Simulation summary

HSE06 predicts that Cs2Se (cesium selenide) in Fdd2 has a cell volume per atom of 49.3 Å^3/atom.
PBEsol predicts that ZnAl2Se2S2 in P2 (remark: doubtful) has a directional harmonic mean hole mass ⟨1/mh*⟩⁻¹ of 0.537 m_0.
r2SCAN+rVV10 gives the Zr-Cu-In compound ZrCuIn in P63/mmc (same cell size and shape as ZrAuIn) an electronic DOS in a window of about ±0.2 eV centered on the Fermi energy of 0.327 states/eV per atom.
optPBE-vdW gives the Ti-Hf-Ni compound TiHfNi in Fmmm (remark: doubtful: it includes the strain energy of another functional's geometry) a formation energy per atom of -0.28 eV per atom.